Relaxed structures from a DFT study of CC(O)CC(O)O adsorbed on Ir(100)

They can include metastable forms and reference structures, such as a clean host or a free molecule. Learned potentials proposed many of the starting structures, and made any amorphous part.

A slab (C4Ir80O3), relaxed in rev-vdW-DF2 with the first 48 atoms held:
87
Lattice="10.9144 0 0 0 10.9144 0 0 0 25" pbc="T T F"
Ir 0 0 6
Ir 2.729 0 6
Ir 5.457 0 6
Ir 8.186 0 6
Ir 0 2.729 6
Ir 2.729 2.729 6
Ir 5.457 2.729 6
Ir 8.186 2.729 6
Ir 0 5.457 6
Ir 2.729 5.457 6
Ir 5.457 5.457 6
Ir 8.186 5.457 6
Ir 0 8.186 6
Ir 2.729 8.186 6
Ir 5.457 8.186 6
Ir 8.186 8.186 6
Ir 1.364 1.364 7.929
Ir 4.093 1.364 7.929
Ir 6.822 1.364 7.929
Ir 9.55 1.364 7.929
Ir 1.364 4.093 7.929
Ir 4.093 4.093 7.929
Ir 6.822 4.093 7.929
Ir 9.55 4.093 7.929
Ir 1.364 6.822 7.929
Ir 4.093 6.822 7.929
Ir 6.822 6.822 7.929
Ir 9.55 6.822 7.929
Ir 1.364 9.55 7.929
Ir 4.093 9.55 7.929
Ir 6.822 9.55 7.929
Ir 9.55 9.55 7.929
Ir 0 0 9.859
Ir 2.729 0 9.859
Ir 5.457 0 9.859
Ir 8.186 0 9.859
Ir 0 2.729 9.859
Ir 2.729 2.729 9.859
Ir 5.457 2.729 9.859
Ir 8.186 2.729 9.859
Ir 0 5.457 9.859
Ir 2.729 5.457 9.859
Ir 5.457 5.457 9.859
Ir 8.186 5.457 9.859
Ir 0 8.186 9.859
Ir 2.729 8.186 9.859
Ir 5.457 8.186 9.859
Ir 8.186 8.186 9.859
Ir 1.367 1.36 11.827
Ir 4.093 1.363 11.819
Ir 6.819 1.36 11.827
Ir 9.55 1.363 11.827
Ir 1.372 4.099 11.82
Ir 4.093 4.106 11.812
Ir 6.814 4.099 11.82
Ir 9.55 4.086 11.811
Ir 1.374 6.816 11.827
Ir 4.093 6.834 11.824
Ir 6.812 6.816 11.827
Ir 9.55 6.825 11.806
Ir 1.355 9.548 11.803
Ir 4.093 9.545 11.813
Ir 6.831 9.548 11.803
Ir 9.55 9.556 11.817
Ir 8.188 2.73 13.637
Ir 10.913 2.73 13.637
Ir 8.206 5.46 13.633
Ir 10.895 5.46 13.633
Ir 2.718 8.193 13.632
Ir 5.468 8.193 13.632
Ir 8.19 8.187 13.637
Ir 10.91 8.187 13.637
Ir 0.007 10.909 13.639
Ir 8.179 10.909 13.639
Ir 2.699 2.763 13.69
Ir 5.487 2.763 13.69
Ir 2.654 5.47 13.695
Ir 5.532 5.47 13.695
Ir 2.696 10.906 13.755
Ir 5.49 10.906 13.755
C 4.093 0.453 14.996
C 4.093 2.858 15.242
O 4.093 5.312 15.223
C 4.093 1.55 16.028
C 4.092 4.125 16.035
O 4.093 1.4 17.224
O 4.091 4.258 17.221

A slab (C4Ir80O3), relaxed in rev-vdW-DF2 with the first 48 atoms held:
87
Lattice="10.9144 0 0 0 10.9144 0 0 0 25" pbc="T T F"
Ir 0 0 6
Ir 2.729 0 6
Ir 5.457 0 6
Ir 8.186 0 6
Ir 0 2.729 6
Ir 2.729 2.729 6
Ir 5.457 2.729 6
Ir 8.186 2.729 6
Ir 0 5.457 6
Ir 2.729 5.457 6
Ir 5.457 5.457 6
Ir 8.186 5.457 6
Ir 0 8.186 6
Ir 2.729 8.186 6
Ir 5.457 8.186 6
Ir 8.186 8.186 6
Ir 1.364 1.364 7.929
Ir 4.093 1.364 7.929
Ir 6.822 1.364 7.929
Ir 9.55 1.364 7.929
Ir 1.364 4.093 7.929
Ir 4.093 4.093 7.929
Ir 6.822 4.093 7.929
Ir 9.55 4.093 7.929
Ir 1.364 6.822 7.929
Ir 4.093 6.822 7.929
Ir 6.822 6.822 7.929
Ir 9.55 6.822 7.929
Ir 1.364 9.55 7.929
Ir 4.093 9.55 7.929
Ir 6.822 9.55 7.929
Ir 9.55 9.55 7.929
Ir 0 0 9.859
Ir 2.729 0 9.859
Ir 5.457 0 9.859
Ir 8.186 0 9.859
Ir 0 2.729 9.859
Ir 2.729 2.729 9.859
Ir 5.457 2.729 9.859
Ir 8.186 2.729 9.859
Ir 0 5.457 9.859
Ir 2.729 5.457 9.859
Ir 5.457 5.457 9.859
Ir 8.186 5.457 9.859
Ir 0 8.186 9.859
Ir 2.729 8.186 9.859
Ir 5.457 8.186 9.859
Ir 8.186 8.186 9.859
Ir 1.35 1.36 11.83
Ir 4.093 1.374 11.8
Ir 6.836 1.36 11.83
Ir 1.372 4.091 11.808
Ir 4.093 4.102 11.816
Ir 6.814 4.091 11.808
Ir 9.55 4.085 11.814
Ir 1.368 6.803 11.817
Ir 4.093 6.814 11.82
Ir 6.818 6.803 11.818
Ir 9.55 6.821 11.801
Ir 4.093 9.542 11.805
Ir 1.363 9.562 11.815
Ir 6.823 9.562 11.815
Ir 9.55 9.572 11.81
Ir 9.55 1.348 11.866
Ir 2.761 0.002 13.629
Ir 5.425 0.002 13.629
Ir 2.735 2.732 13.637
Ir 5.451 2.732 13.637
Ir 0.01 2.754 13.644
Ir 8.176 2.754 13.644
Ir 2.723 5.453 13.642
Ir 5.463 5.453 13.642
Ir 0.033 8.213 13.647
Ir 2.729 8.186 13.631
Ir 5.457 8.186 13.631
Ir 8.153 8.213 13.648
Ir 0.089 0.034 13.73
Ir 8.097 0.034 13.73
Ir 0.015 5.47 13.762
Ir 8.171 5.47 13.763
C 9.55 6.071 14.991
C 9.552 8.471 15.164
C 9.551 9.922 15.628
O 8.426 10.548 15.768
O 10.674 10.549 15.767
C 9.556 7.215 16
O 9.565 7.114 17.204
